DFT results

* gaseous Sn(CH3S)Cl: ωB97X-D3(BJ) dipole moment 1.08 D